LDA run on cubic intermetallic K₃Ba (Fm3̄m) finished: density of electronic states g(E) within roughly 0.4 eV on either side of the Fermi level = 1.159 states/eV per atom, alloy formation energy referenced to the Im3̄m phases of potassium and barium = 131.4 meV per atom
r²SCAN run on triclinic intermetallic AuCu₂Sn₃ (P1̄) finished: density of electronic states g(E) within roughly 0.4 eV on either side of the Fermi level = 0.331 states/eV per atom
AM05 run on Mn2AlB2 MAB phase (Cmmm), Mo substituting for Mn, 25% Mo finished: density of electronic states g(E) within roughly 0.4 eV on either side of the Fermi level = 0.614 states/eV per atom, spin polarisation of the electronic states near the Fermi level = 16.60 %, cell spin magnetic moment = 0.764 μB, highest spin magnetic moment among all atomic sites = 0.454 μB
optB88-vdW run on tetragonal mercury barium copper oxide (HgBa₂CuO₄) (P4/mmm), neutral Hg self-interstitial (Hgᵢ), cell size N_atoms = 32 finished: density of electronic states g(E) within roughly 0.4 eV on either side of the Fermi level = 0.094 states/eV per atom
r²SCAN run on cubic strontium iron antimonide (SrFe₄Sb₁₂) (Im3̄), Ru dopant on a Fe site (Ru_{Fe}), with 25% ruthenium (remark: doubtful) finished: density of electronic states g(E) within roughly 0.4 eV on either side of the Fermi level = 0.333 states/eV per atom, spin polarisation of the electronic states near the Fermi level = -74.71 %
GGA-PBE run on orthorhombic lutetium yttrium boride (LuYB₈) (Pmc2₁) finished: density of electronic states g(E) within roughly 0.4 eV on either side of the Fermi level = 0.107 states/eV per atom
GGA-PBEsol run on zinc-blende SnGe, B dopant on a Sn site (B_{Sn}), on 1 of 16 sublattice sites (remark: doubtful) finished: density of electronic states g(E) within roughly 0.4 eV on either side of the Fermi level = 0.120 states/eV per atom
optB88-vdW run on orthorhombic tantalum niobium nitride (TaNbN₂) (Pmm2) finished: density of electronic states g(E) within roughly 0.4 eV on either side of the Fermi level = 0.093 states/eV per atom
r2SCAN+rVV10 run on D022 zirconium trialuminide (I4/mmm) finished: density of electronic states g(E) within roughly 0.4 eV on either side of the Fermi level = 0.329 states/eV per atom
WC run on PdCu7 (Pmmm), neutral Cu vacancy (site 1 of 4), 32-atom cell finished: density of electronic states g(E) within roughly 0.4 eV on either side of the Fermi level = 0.311 states/eV per atom
revPBE run on C15 CaIr2 (Fd-3m), Ni substituting for Ir, 1 in 16 finished: density of electronic states g(E) within roughly 0.4 eV on either side of the Fermi level = 0.860 states/eV per atom
WC run on rhombohedral LiCo₃Fe₃Si₃Ge (R3m) finished: density of electronic states g(E) within roughly 0.4 eV on either side of the Fermi level = 0.760 states/eV per atom, spin polarisation of the electronic states near the Fermi level = -42.61 %, highest spin magnetic moment among all atomic sites = 1.843 μB
GGA-PBE run on hexagonal hafnium zirconium niobium nitride (Hf₃ZrNb₄N₈) (P6̄m2) finished: density of electronic states g(E) within roughly 0.4 eV on either side of the Fermi level = 0.360 states/eV per atom
rSCAN run on hexagonal intermetallic Ni₂Al₅ (P6₃/mmc), neutral C in an interstitial position (Cᵢ), cell size N_atoms = 28 finished: density of electronic states g(E) within roughly 0.4 eV on either side of the Fermi level = 0.329 states/eV per atom
optB88-vdW run on HfZr2Ti3N6 (P1), neutral Zr vacancy (site 2 of 2), 36-atom cell finished: density of electronic states g(E) within roughly 0.4 eV on either side of the Fermi level = 0.343 states/eV per atom
PBE+rVV10L run on rhombohedral intermetallic MoIr (R3̄m), neutral H in an interstitial position (Hᵢ), cell size N_atoms = 32 finished: density of electronic states g(E) within roughly 0.4 eV on either side of the Fermi level = 0.805 states/eV per atom
AM05 run on perovskite-type LaRh₃B, P dopant on a B site (P_{B}), on 1 of 8 sublattice sites (remark: doubtful) finished: density of electronic states g(E) within roughly 0.4 eV on either side of the Fermi level = 0.470 states/eV per atom
GGA-PBE run on tetragonal hafnium titanium nitride (HfTi₂N₃) (I4/mmm), neutral Hf monovacancy (V_{Hf}), cell size N_atoms = 30 finished: density of electronic states g(E) within roughly 0.4 eV on either side of the Fermi level = 0.345 states/eV per atom
GGA-PBE run on tetragonal palladium indium antimonide (Pd₂InSb) (P4/mmm) finished: density of electronic states g(E) within roughly 0.4 eV on either side of the Fermi level = 0.391 states/eV per atom
GGA-PBE run on tetragonal Ru₂GeSi (P4/mmm) finished: density of electronic states g(E) within roughly 0.4 eV on either side of the Fermi level = 0.212 states/eV per atom
r2SCAN+rVV10 run on TaCo2 (Fd-3m) finished: density of electronic states g(E) within roughly 0.4 eV on either side of the Fermi level = 0.998 states/eV per atom, spin polarisation of the electronic states near the Fermi level = 1.57 %, highest spin magnetic moment among all atomic sites = 1.396 μB
r2SCAN+D3(BJ)-ATM run on trigonal intermetallic ScAgSn (P31m) finished: density of electronic states g(E) within roughly 0.4 eV on either side of the Fermi level = 0.255 states/eV per atom
r²SCAN run on TiTaRe2 (Fm-3m), neutral Ti vacancy, 32-atom cell finished: density of electronic states g(E) within roughly 0.4 eV on either side of the Fermi level = 0.678 states/eV per atom
GGA-PBE run on B2 CoFe (Pm3̄m), Zn dopant on a Co site (Zn_{Co}), on 1 of 16 sublattice sites (remark: doubtful) finished: density of electronic states g(E) within roughly 0.4 eV on either side of the Fermi level = 0.728 states/eV per atom, spin polarisation of the electronic states near the Fermi level = -56.75 %